First-principles data

Within r2SCAN+rVV10 on r2SCAN geometries, an extra Na atom in amorphous CaMgSi2O6 (charge +1, mean over cells) (remark: not checked against measurements; a learned potential made the glass) is found to have a barrier to migrate 10 Å from its lowest site of 1.87 eV.
Within HSE06, interstitial H near the interface of SiO2 on the polar faces of GaN (2.2 Å into the GaN from interface 2, the N face, (000-1), of GaN against SiO2, bonded to 1 N at charge +1, bonded to 3 Ga at charge -1) (remark: one site in one model; one charge is only metastable; this method missed its lab check; includes rebonding) is found to have a vertical level above valence band of GaN (charge 0 to +1) of -0.08 eV, a relaxation energy after the vertical transition (charge 0 to +1) of 4.50 eV and a mass-weighted displacement ΔQ between the charge states (+1/0) of 8.5 amu^½ Å.
orthorhombic WF6 was studied in RPBE//rev-vdW-DF2 (remark: not checked against measurements; has imaginary modes), where its energy of formation equals -2.6 eV/atom. As measured, WF6 (phase not stated) has a formation enthalpy of -418.2 kcal/mol, or -2.591 eV/atom (solid, referred to 298 K, above its melting point).
the PO + H⁺ + 2e⁻ channel in the electron ionization of gas-phase P(O)H was studied in B2GP-PLYP-D3(BJ)//ωB97X-D3(BJ) (remark: not checked against measurements), where its thermochemical threshold energy at 0 K equals 16.26 eV.
polar orthorhombic Hf0.5Zr0.5O2 (space group 29) with cation-site La at 12.5% and compensating O vacancies on 3.12% of the O sublattice ((111) film at +2% biaxial strain, one quasi-random Hf14Zr14La4O62 cell) was studied in r2SCAN+rVV10 (remark: not checked against measurements; the polar phase is strongly distorted), where its lattice constant a equals 5.314 Å, its lattice constant b equals 5.162 Å and its lattice constant c equals 5.199 Å.
Within HSE06-D3(BJ)//r2SCAN+rVV10, the reaction O-[C5H13O2Si]* + Hf(NMe2)4 → O-Hf(NMe2)3* + [C5H13O2Si]NMe2 (Hf(NMe2)4 = tetrakis(dimethylamido)hafnium) at a full inhibitor layer of trimethoxy(propyl)silane (bound by Si(nPr)(OMe)3 + H* → SiC5H13O2* + CH4O; 1.6 per nm²), less one molecule per cell, on a-Ta2O5 slab with 4.7 surface OH per nm² (1.27 nm² cell) (remark: not checked against measurements; one patch of a glass that a learned potential made; other bonds change too; the slab has a lower form) is found to have a reaction energy (from the separated reactants to the adsorbed products) of 0.03 eV and a reaction energy (from the separated reactants to the separated products) of -1.45 eV.
Within rev-vdW-DF2, Ti(N(CH3)2)Cl2 adsorbed on a (100)-oriented TiN substrate with a mixed N/Ti terminating layer is found to have a net Bader charge on the adsorbate of -0.27 e, a work function change on adsorption (one adsorbate per 1.07 nm²) of 0.26 eV and a highest harmonic wavenumber of the adsorbate of 3047 cm-1.
rhombohedral InGaZnO4 (R3m) with H substituting for 6.25% of the O (3.1×10²¹ dopants per cm³) (crystal with Ga and Zn in separate layers, periodic array of neutral dopants, site beside 1 Ga and 3 Zn, at the undoped r2SCAN lattice, no spin-orbit coupling) was studied in HSE06 on r2SCAN geometries (remark: not checked against measurements), where its Fermi level above the conduction band edge (undoped host with as many electrons in jellium) equals 2.116 eV.
A Zn atom (neighbours O at 1.90, 1.99 and 2.12 Å; nearest metal In at 2.96 Å; 2.27 Å from the defect) at an O vacancy (charge +1; the missing O was bonded to 1 In and 3 Zn; nearest metals In at 1.9 Å, Zn at 2.3 Å, Zn at 2.3 Å, Zn at 2.5 Å and Ga at 3.8 Å) in amorphous InGaZnO4 of low density (5.24 g/cm³) was studied in r2SCAN (remark: a learned potential made the glass; this form is never the stable one in HSE06), where its net s spin on the atom (in its PAW sphere) equals 0.022 electrons, its net p spin on the atom (in its PAW sphere) equals 0.015 electrons and its net d spin on the atom (in its PAW sphere) equals 0.012 electrons.
gaseous Bi(SiH3)2⁻ (singlet, anion of: bis(silyl)bismuth) was studied in ωB97X-D3(BJ), where its Hirshfeld charge on the Bi atom equals -0.42 e and its Hirshfeld charge on each silyl ligand equals -0.29 e.
WCl6 on Si0.5Ge0.5(100)-(2×1):H, one H on every dimer atom (coverage 0.82 per nm², intact) was studied in r2SCAN+rVV10 (remark: the gap nearly closes, so it's sensitive to the cell and method; one random arrangement of the alloy), where its net Bader charge on the adsorbate equals -0.29 e and its vacuum level shift on adsorption equals 0.61 eV.
A Si atom (bonded to 1 H at 1.48 Å, 1 N at 1.77 Å and 2 C at 1.89 to 1.90 Å; 0.7 Å into the 4H-SiC from the interface) in a stack of nitrided SiO2 layer on (11-20)-oriented 4H-SiC was studied in HSE06 ΔSCF (remark: atoms' shifts narrowly missed their lab check; one small model of the interface; the frozen core made Si's shifts 12% too large in test molecules), where its core-level Si 2p binding-energy shift (relative to the mean line inside the 4H-SiC) equals 0.42 eV.
A surface Mo atom (bonded to 10 Mo, and to Si and C of the adsorbate; 0.1 Å above the adsorbate-free surface's top heavy atom) beside the adsorbed product of the step SiMe3* → SiMe2* + Me* (earlier: SiMe3(NMe2) dissociates at its bond to NMe2) on bare Mo(110) (coverage 0.89 per nm²) was studied in PBEsol ΔSCF on r2SCAN+rVV10 geometries (remark: its lab check passed, but had no case like this; the product may have lower forms), where its core-level Mo 3d5/2 binding energy (from the Fermi level, calibrated to one measured line) equals 227.74 eV and its core-level Mo 3d5/2 binding-energy shift (relative to the substrate's own line) equals -0.15 eV.
Within ωB97M-V/SMD//B3LYP-D4, the aqueous cleavage of the Ge-H bond of GeH2(SiH3)-H (a cluster model of SiGe) by HF2⁻ (3 further explicit waters, etchant at 1 mol/L, direct path with no adduct) (remark: this method missed its lab check) is found to have a Gibbs energy of the reactant complex relative to the separated reactants (25 °C) of 28.7 kJ/mol, a Gibbs energy of the transition state relative to the separated reactants (Ge-F forms, Ge-H breaks and H transfer, 25 °C) of 129.6 kJ/mol and a Gibbs energy of the product complex relative to the separated reactants (25 °C) of 16.0 kJ/mol.
wurtzite-type AlN with calcium substituted on 16.7% and vanadium on 8.33% of the cation sites (stress-free, one quasi-random Al36Ca8V4N48 cell) was studied in r2SCAN+rVV10, where its volume per cation site equals 22.85 Å³, its c/a ratio equals 1.584 and its mean internal parameter u equals 0.3841.
AlWB MAB phase (averaged over orientations, single crystal with fully diffuse surfaces) was studied in RPBE + a Boltzmann size-effect model (remark: not checked against measurements; its bulk resistivity comes from a calculation that missed its lab check), where its square-wire resistivity at 295 K (5 nm wide) equals 98.9 μΩ cm, its square-wire resistivity at 295 K (10 nm wide) equals 65.3 μΩ cm, its square-wire resistivity at 295 K (20 nm wide) equals 48.1 μΩ cm and its square-wire resistivity at 295 K (50 nm wide) equals 38.1 μΩ cm.